Computed values

[DFT (r2SCAN)] tetragonal intermetallic CaYNiGa₃ (#115): shear modulus μ = 42 GPa, Young's modulus E = 106 GPa
[DFT (r2SCAN)] HgMo2Se4 (P-3m1): density ρ = 7.41 g/cm³, energy relative to competing phases = 7 meV atom⁻¹, atomisation energy per atom = 3.75 eV/atom